Computed values

intermetallic Pt5Cu6Zn (space group Immm) | PET-OMat-S (machine-learned potential) | Hill shear modulus: 55.27 GPa | E_VRH: 150.1 GPa | ν_VRH: 0.357 | longitudinal wave speed c_L in a polycrystal: 4.160 km/s | shear sound speed (polycrystalline): 1.959 km/s | elastic Debye temperature θ_D: 274.6 K
intermetallic LiZrAu4 (space group F-43m) | MACE-MPA-0 (machine-learned potential) | Hill shear modulus: 27.80 GPa | E_VRH: 76.82 GPa | c11: 130.5 GPa | c12: 97.30 GPa | c44: 39.24 GPa | maximum zone-centre phonon frequency ω_max of the modelled cell: 221.8 cm^-1
BeHg4Se5 (beryllium mercury selenide) (space group I-4) | DFT-PBEsol | Hill shear modulus: 18.64 GPa | E_VRH: 50.31 GPa | c11: 74.77 GPa | c12: 42.26 GPa | c13: 48.66 GPa
SbAsSSe2 (space group Cm) | PET-OMat-S+D3(BJ) (machine-learned potential) | Hill shear modulus: 20.76 GPa | E_VRH: 51.83 GPa | maximum zone-centre phonon frequency ω_max of the modelled cell: 252.8 cm^-1 | alloy formation enthalpy from the R-3m parent compounds Sb2SSe2 and As2SSe2: 2.461 meV atom⁻¹ | ν_VRH: 0.248
CaPb4Te4Se (space group I4/m) | PET-OMat-S (machine-learned potential) | Hill shear modulus: 19.99 GPa | E_VRH: 51.04 GPa | c11: 83.76 GPa | c12: 22.05 GPa | c13: 9.01 GPa | c33: 94.93 GPa
Al2InAs2Sb (space group Cm) | PET-OMAD-S (machine-learned potential) | Hill shear modulus: 28.63 GPa | E_VRH: 73.42 GPa | ν_VRH: 0.282 | longitudinal wave speed c_L in a polycrystal: 4.529 km/s | shear sound speed (polycrystalline): 2.495 km/s | elastic Debye temperature θ_D: 277.7 K
Al4ZrTi2O12 (aluminum zirconium titanium oxide) (space group R-3) | rigid-ion Morse (force field) | Hill shear modulus: 122.6 GPa | E_VRH: 316.8 GPa | c11: 428.1 GPa | c12: 191.5 GPa | c13: 160.2 GPa | c33: 406.6 GPa
Hg3CdS2TeSe (space group Amm2) | PET-MAD-S 1.6 (machine-learned potential) | Hill shear modulus: 13.39 GPa | E_VRH: 36.72 GPa | maximum zone-centre phonon frequency ω_max of the modelled cell: 254.3 cm^-1 | alloy formation enthalpy from the Amm2 parent compounds CdHg3S2Te2 and CdHg3S2Se2: 11.74 meV atom⁻¹ | ν_VRH: 0.371 | longitudinal wave speed c_L in a polycrystal: 3.054 km/s